DFT results

PBE+D3(BJ) predicts that HfW3S4Se4 (space group P-6m2) has a density of 8.334 g/cm³, a mean distance to the nearest neighbour of 2.505 Å, a lattice constant a of 3.301 Å, a lattice constant c of 24.79 Å and a mean distance from the Hf site to its 6 nearest neighbours of 2.502 Å.
DFT (r2SCAN) gives ordered Sn0.125Si0.875 (space group P-43m) (+0.5% strain applied along the [110] axis) a density of 3.009 g/cm³, a mean distance to the nearest neighbour of 2.399 Å, a shortest distance from Si to its first shell of neighbours of 2.380 Å and a longest distance from Si to its first shell of neighbours of 2.532 Å.
DFT (PBEsol) gives ordered Ta0.5Nb0.5N (space group Pmmn) a density of 11.99 g/cm³ and a mean distance to the nearest neighbour of 2.188 Å.
DFT (PBEsol) predicts that InGaNAs (space group R3m) has a density of 6.032 g/cm³, a mean distance to the nearest neighbour of 2.129 Å, a lattice constant a of 3.754 Å, a lattice constant c of 18.51 Å and a mean distance from the N site to its 4 nearest neighbours of 2.176 Å.
PBE+D3(BJ) gives KNbCl6 (space group F-43m) a density of 2.426 g/cm³, a mean distance to the nearest neighbour of 2.504 Å, a lattice constant a of 9.809 Å and a shortest distance from Nb to another atom of 2.366 Å.
DFT (PBE) gives tantalum titanium oxide (TaTiO4) (space group Cmmm) a density of 7.112 g/cm³, a mean distance to the nearest neighbour of 2.012 Å, a lattice constant a of 6.663 Å, a lattice constant b of 6.797 Å, a lattice constant c of 3.019 Å and a mean distance from the Ta site to its 6 nearest neighbours of 2.019 Å.
DFT (PBEsol) predicts that ordered Mg0.25Cd0.75Te (space group P1) (ordered, space group Cm, 42% unlike pairs) has a density of 5.318 g/cm³ and a mean distance to the nearest neighbour of 2.800 Å.
DFT (PBEsol) predicts that yttrium platinum indium arsenide (YPt2InAs) (space group P4/nmm) has a density of 10.96 g/cm³, a mean distance to the nearest neighbour of 2.693 Å, a lattice constant a of 4.597 Å, a lattice constant c of 9.586 Å and a mean distance from the As site to its 4 nearest neighbours of 2.482 Å.
DFT (PBE) gives indium gallium scandium nitride (InGaSc2N4) (space group R3m) a density of 4.799 g/cm³, a mean distance to the nearest neighbour of 2.065 Å, a lattice constant a of 3.436 Å, a lattice constant c of 33.55 Å and a mean distance from the Sc site to its 4 nearest neighbours of 2.107 Å.
DFT (PBEsol) gives Tl2FBr (space group P4/mmm) a density of 7.025 g/cm³, a mean distance to the nearest neighbour of 3.101 Å, a lattice constant a of 4.386 Å, a lattice constant c of 6.239 Å and a mean distance from the F site to its 6 nearest neighbours of 3.107 Å.
DFT (PBE) predicts that In2AlAs3 (space group Cm) (Cm order) has a density of 4.863 g/cm³, a mean distance to the nearest neighbour of 2.557 Å, a lattice constant a of 7.382 Å, a lattice constant b of 12.79 Å, a lattice constant c of 7.385 Å and a β of the conventional cell of 109.4 °.
DFT (PBE) gives CaMgPt6O8 (space group Pm-3) (+3% biaxial strain in the (110) plane) a density of 11.25 g/cm³, a mean distance to the nearest neighbour of 2.106 Å, a shortest distance from Ca to its first shell of neighbours of 2.531 Å, a longest distance from Ca to its first shell of neighbours of 2.730 Å and a strain normal to the (110) plane of -3.865 %.
DFT (LDA) gives cesium chloride (CsCl) (space group Pm-3m) (-3% isotropic strain within the (110) plane) a density of 4.632 g/cm³, a mean distance to the nearest neighbour of 3.339 Å, a shortest distance from Cs to its first shell of neighbours of 3.339 Å, a longest distance from Cs to its first shell of neighbours of 3.458 Å and a strain normal to the (110) plane of 2.116 %. As measured, unstrained CsCl (cubic, Pm-3m) has a density of 3.97 g/cm³.
DFT (PBEsol) gives lithium tungsten oxide (Li2W3O9) (space group P-3m1) a density of 6.884 g/cm³, a mean distance to the nearest neighbour of 1.956 Å, a lattice constant a of 5.412 Å, a lattice constant c of 6.747 Å and a mean distance from the Li site to its 12 nearest neighbours of 2.700 Å.
rev-vdW-DF2 gives tin telluride (SnTe) (space group R-3m) a density of 6.097 g/cm³, a mean distance to the nearest neighbour of 2.967 Å, a lattice constant a of 4.347 Å, a lattice constant c of 24.59 Å and a mean distance from the Sn site to its 6 nearest neighbours of 3.143 Å. In the lab, SnTe (rock salt, Fm-3m) shows a density of 6410 kg/m³, or 6.41 g/cm³ (300 K).
DFT (PBE) gives iron nickel phosphide (Fe3NiP4) (space group Cm) a density of 6.431 g/cm³, a mean distance to the nearest neighbour of 2.279 Å, a lattice constant a of 6.165 Å, a lattice constant b of 6.309 Å, a lattice constant c of 4.649 Å and a β of the conventional cell of 90.58 °.
DFT (PBE) gives rubidium tantalum oxide (RbTaO3) (space group R3m) a density of 7.625 g/cm³, a mean distance to the nearest neighbour of 2.121 Å, a lattice constant a of 5.781 Å, a lattice constant c of 7.097 Å and a shortest distance from Ta to another atom of 1.941 Å.
DFT (r2SCAN) predicts that Sn2GeSiO8 (space group P1) has a density of 6.303 g/cm³, a mean distance to the nearest neighbour of 1.865 Å, a lattice constant a of 5.395 Å, a lattice constant b of 5.401 Å and a lattice constant c of 9.607 Å.
DFT (PBE) predicts that BAl3As4 (space group Pm) has a density of 3.865 g/cm³, a mean distance to the nearest neighbour of 2.295 Å, a lattice constant a of 6.417 Å, a lattice constant b of 3.863 Å, a lattice constant c of 6.784 Å and a β of the conventional cell of 90.03 °.
DFT (PBEsol) gives InBSbAs (space group P3m1) a density of 6.323 g/cm³, a mean distance to the nearest neighbour of 2.286 Å, a lattice constant a of 3.297 Å, a lattice constant c of 8.991 Å and a mean distance from the Sb site to its first shell of neighbours of 2.299 Å.
DFT (PBEsol) predicts that vanadium boride (VB2) (space group P63/mmc) has a density of 4.912 g/cm³, a mean distance to the nearest neighbour of 1.868 Å, a lattice constant a of 2.921 Å, a lattice constant c of 13.28 Å and a mean distance from the V site to its 10 nearest neighbours of 2.246 Å. As measured, VB2 (P6/mmm) has a density of 5 g/cm³.
DFT (PBEsol) gives half-Heusler MgLiP (+1% strain applied along the [110] axis) a density of 1.932 g/cm³, a mean distance to the nearest neighbour of 2.581 Å, a shortest distance from P to its first shell of neighbours of 2.579 Å, a longest distance from P to its first shell of neighbours of 2.601 Å and a mean transverse strain of -0.189 %.
DFT (PBE) gives gold cobalt selenide (AuCoSe2) (space group R3m) a density of 7.958 g/cm³, a mean distance to the nearest neighbour of 2.315 Å, a lattice constant a of 3.942 Å, a lattice constant c of 19.25 Å and a mean distance from the Co site to its 4 nearest neighbours of 2.291 Å.
DFT (PBE) predicts that ordered GaSb0.75As0.25 (space group P3m1) has a density of 5.249 g/cm³, a mean distance to the nearest neighbour of 2.613 Å, a lattice constant a of 4.304 Å, a lattice constant c of 14.18 Å and a mean distance from the Sb site to its 4 nearest neighbours of 2.668 Å.